Simulation summary

Compound; Symmetry; System; Functional; avg. in-plane stress (+ = tension) [GPa]
Sn3C2Ge; P3m1; -2.4% biaxial strain in the (0001) plane; DFT-PBEsol; -2.553
hexagonal La2O3; -; -3% biaxial strain in the (0001) plane, other dimensions held; DFT-PBEsol; -12.21